Task: estimate the r²SCAN+rVV10 result for 413 MAX phase AlTi<sub>4</sub>N<sub>3</sub>(0001) on top of β-ZrMo<sub>2</sub>O<sub>8</sub>(20-1) (remark: this method failed a lab check: work of separation).
Answer: work of separation 4.33 J/m2

Q: What does r²SCAN+rVV10 give for tetragonal Sn(110) on top of fcc Al(111), coincidence cell 3?
A: The work of separation is 1.41 J/m2, the smallest cross-interface atomic separation is 2.74 Å and the contact potential is 0.416 eV.

Task: estimate the r²SCAN+D4 result for YBiTe<sub>3</sub> (R3m).
Answer: crystal density 6.48 g/cm^3 and E<sub>compound</sub> − E<sub>competing</sub> phases 27 meV per atom
Experimentally, YBiTe3 (Bi2Te2S type, R-3m) has a density of 6.7 g/cm³ (X-ray density).

Q: What does r²SCAN+rVV10 give for orthorhombic NiSi(001) on top of rhombohedral Ga<sub>2</sub>O<sub>3</sub>(01-12)?
A: The smallest cross-interface atomic separation is 1.69 Å and the interface dipole potential step ΔV is 0.106 eV.

Task: estimate the r²SCAN+rVV10 result for In<sub>5</sub>P<sub>3</sub>S<sub>3</sub> (Cm).
Answer: volume 26 Å³ per atom

Task: estimate the r²SCAN+rVV10 result for tetragonal CuAlS<sub>2</sub>(110) on top of tetragonal CuGaS<sub>2</sub>(110).
Answer: work of separation 1.49 J/m2, smallest cross-interface atomic separation 2.26 Å and interface dipole potential step ΔV 0.0873 eV

Task: estimate the r²SCAN+rVV10 result for cubic TiN(100) on top of rhombohedral RbHoS<sub>2</sub>(10-14) (remark: this method failed a lab check: work of separation).
Answer: work of separation 0.730 J/m2

Q: What does r²SCAN+rVV10 give for ZrO2-ended BaZrO<sub>3</sub>(001) (cubic perovskite type) with a Ce(001) overlayer (remark: this method failed a lab check: a work of adhesion's change between two substrates)?
A: The work of separation is 1.53 J/m2, the adhesion work (no more than twice the surface energy of the metal) is 1.53 J/m2 and the contact angle (CA) is 87.2 deg.

Q: What does r²SCAN+rVV10 with HSE06 band edges give for Ir(111) on NaTaO3(001) (orthorhombic perovskite structure)?
A: The n-type Schottky barrier is 0.651 eV.

Task: estimate the r²SCAN+rVV10 result for cubic Ge(100) on top of rhombohedral NaInS<sub>2</sub>(10-14).
Answer: work of separation 0.700 J/m2, smallest cross-interface atomic separation 2.48 Å and interface dipole potential step ΔV 1.05 eV

Q: What does r²SCAN+rVV10 with HSE06 band edges give for the marcasite-type CuSe<sub>2</sub>(101)/orthorhombic MgTe<sub>2</sub>O<sub>5</sub>(110) contact (remark: this method failed a lab check: a barrier's change between two metals on one substrate)?
A: The n-type Schottky barrier is 2.16 eV and the p-type Schottky barrier is 1.11 eV.

Task: estimate the r²SCAN+rVV10 with HSE06 band edges result for Fm-3m Cs2GeF6(111) on P-3m1 Pd3P2S8(0001).
Answer: valence band step from Pd<sub>3</sub>P<sub>2</sub>S<sub>8</sub> to Cs<sub>2</sub>GeF<sub>6</sub> -2.33 eV and conduction band step from Pd<sub>3</sub>P<sub>2</sub>S<sub>8</sub> to Cs<sub>2</sub>GeF<sub>6</sub> 3.94 eV

Task: estimate the r²SCAN+rVV10 result for fcc Pt(111) on top of bcc V(110), coincidence cell 4.
Answer: work of separation 6.72 J/m2, smallest cross-interface atomic separation 2.53 Å and contact potential 0.817 eV

Task: estimate the r²SCAN+rVV10 with HSE06 band edges result for monolayer MoSSe (S side down) on VTe2 (remark: this method failed a lab check: a barrier's change between two contacts, against spectra).
Answer: n-type Schottky barrier 0.548 eV and p-type Schottky barrier 1.40 eV

Task: estimate the r²SCAN+rVV10 with HSE06 band edges result for Fm-3m CaTe(100) on Fm-3m Ar(111).
Answer: valence band step from Ar to CaTe 6.36 eV and conduction band step from Ar to CaTe -2.03 eV

Task: estimate the r²SCAN+rVV10 result for MAX-phase Ti<sub>2</sub>AlN(0001) on top of monoclinic MnPS<sub>3</sub>(001).
Answer: smallest cross-interface atomic separation 2.33 Å and interface dipole potential step ΔV -0.650 eV

Task: estimate the r²SCAN+rVV10 result for Fm-3m PbS(110) on Cmcm CaPtO3(110).
Answer: work of separation 1.69 J/m2, smallest cross-interface atomic separation 1.66 Å and interface dipole potential step ΔV -1.55 eV

Q: What does r2SCAN give for the a-HfSiO<sub>4</sub>/AlMo interface (remark: a learned potential made the glass; this method failed a lab check: effective work function on HfO₂)?
A: The effective gate work function φ<sub>m</sub>,eff is 3.88 eV.

Task: estimate the r²SCAN+rVV10 result for trigonal BaZnO<sub>2</sub>(10-12) on top of half-Heusler LiAlSi(110), coincidence cell 2.
Answer: work of separation 2.07 J/m2, smallest cross-interface atomic separation 1.73 Å and interface dipole potential step ΔV -1.09 eV

Q: What does HSE06 + SOC give for the Mg<sub>0.25</sub>Zn<sub>0.75</sub>O–ZnO heterointerface on Cd<sub>0.25</sub>Zn<sub>0.75</sub>O(0001)?
A: The conduction band step from Mg<sub>0.25</sub>Zn<sub>0.75</sub>O to ZnO is -0.375 eV, the calculated band gap E<sub>g</sub> of Mg<sub>0.25</sub>Zn<sub>0.75</sub>O is 3.04 eV and the calculated band gap E<sub>g</sub> of ZnO is 2.47 eV.

Q: What does r²SCAN+rVV10 with HSE06 band edges give for cubic RbBr(100) on a cubic GaP(100) substrate?
A: The valence band step from GaP to RbBr is -2.39 eV and the conduction band step from GaP to RbBr is 0.758 eV.

Q: What does r2SCAN give for amorphous Ta1O2.14N0.24 on 4H-SiC (remark: a learned potential made the glass)?
A: The gate insulator density ρ<sub>ins</sub> is 7.27 g/cm^3 and the ε<sub>∞</sub> of the gate dielectric is 4.33.

Q: What does r2SCAN give for Mo<sub>4</sub>FeB<sub>3</sub> (I4/mcm)?
A: The bulk modulus is 297 GPa.

Q: What does r²SCAN+rVV10 give for rhombohedral RhF<sub>3</sub>(10-14) on top of monoclinic MgV<sub>2</sub>O<sub>6</sub>(001), coincidence cell 2?
A: The work of separation is 1.60 J/m2, the smallest cross-interface atomic separation is 1.98 Å and the interface dipole potential step ΔV is 2.02 eV.

Q: What does r²SCAN+rVV10 with HSE06 band edges give for half-Heusler TaRuSb(110) on a tetragonal Ba<sub>2</sub>ZrO<sub>4</sub>(001) substrate?
A: The valence band step from Ba<sub>2</sub>ZrO<sub>4</sub> to TaRuSb is 4.27 eV and the conduction band step from Ba<sub>2</sub>ZrO<sub>4</sub> to TaRuSb is 0.903 eV.

Task: estimate the r²SCAN+rVV10 with HSE06 band edges result for the cubic VN(100)/cubic ZrOS(100) contact (remark: this method failed a lab check: a barrier's change between two metals on one substrate).
Answer: n-type Schottky barrier 1.38 eV and p-type Schottky barrier 2.11 eV

Q: What does r²SCAN+rVV10 give for C2/m Ni3Sn4(001) on Fm-3m Co2FeSi(100)?
A: The work of separation is 4.04 J/m2, the smallest cross-interface atomic separation is 2.51 Å and the contact potential is 0.177 eV.

Q: What does r²SCAN+rVV10 give for monoclinic PaCl<sub>5</sub>(110) on top of cubic Si(111)?
A: The smallest cross-interface atomic separation is 2.20 Å.

Q: What does r²SCAN+rVV10 with HSE06 band edges give for the hexagonal C(0001)/cubic InSb(110) contact (remark: this method failed a lab check: a barrier's change between two metals on one substrate)?
A: The n-type Schottky barrier is 0.136 eV and the p-type Schottky barrier is -0.0474 eV.

Task: estimate the r²SCAN+rVV10 result for monoclinic Sr<sub>2</sub>Ru<sub>3</sub>O<sub>10</sub>(10-1) on top of tetragonal BaTiO<sub>3</sub>(100) (remark: this method failed a lab check: work of separation).
Answer: work of separation 1.73 J/m2

Task: estimate the r²SCAN+rVV10 with HSE06 band edges result for cubic Lu<sub>2</sub>O<sub>3</sub>(110) on a cubic GaAs(110) substrate.
Answer: valence band step from GaAs to Lu<sub>2</sub>O<sub>3</sub> -1.99 eV and conduction band step from GaAs to Lu<sub>2</sub>O<sub>3</sub> 2.42 eV
In experiments on the interface of GaAs with Lu2O3, the conduction band offset is 2.1 eV (Lu2O3's edge is the higher, film, oxide grown by ALD, internal photoemission).

Q: What does r²SCAN+rVV10 with HSE06 band edges give for cubic AlAs(110) on a tetragonal TlInSe<sub>2</sub>(110) substrate, coincidence cell 3?
A: The valence band step from TlInSe<sub>2</sub> to AlAs is -0.113 eV and the conduction band step from TlInSe<sub>2</sub> to AlAs is 0.918 eV.